+1.5%-strained H2N–Si–CH2–Si(NH)(O)–F dimer structure by r2SCAN ΔSCF with a full core hole → O 1s binding energy shift -0.94 eV, Si(2p) core-electron binding energy shift at the right atom 2.96 eV
RbAlSi [P4/nmm] by DFT (PBE) → net magnetization 0.00 μB per atom
KAuF6 [R-3] by DD-r2SCANH with spin-orbit coupling → bandgap difference (lowest direct − fundamental, DD-r2SCANH) 0.03 eV
10^20.11 cm⁻³ Na-doped SnS from growth at 500 °C and anion share 1 by HSE (33% exact exchange) → acceptor energy level 0.00140 eV
B-doped Si (10^18.15 cm⁻³) grown at 1000 °C by HSE (25% exact exchange in Si, 33% in Ge) defect energies with mass action → log10 hole carrier concentration (cm-3) 18.11, log10 of the solubility limit in cm⁻³ 19.27, supersaturation (μ − μ_sat) -0.377 eV
CuP3 [I-42d] by HSE06 hybrid DFT → net magnetization 0.00 μB per atom
33% GaAs-alloyed GaP:Be (N_Be = 10^17.5 cm⁻³, T_growth = 900 °C, anion share = 0.5) by r2SCAN → log10 hole carrier concentration (cm-3) 17.45, log10 of the solubility limit in cm⁻³ 20.36, supersaturation (μ − μ_sat) -1.23 eV
GaAs with 43% AlAs, doped with 10^18.4 cm⁻³ Zn, grown at 900 °C with anion share 0.55 by HSE (33% exact exchange) with PBEsol spin-orbit shift → acceptor energy level 0.0586 eV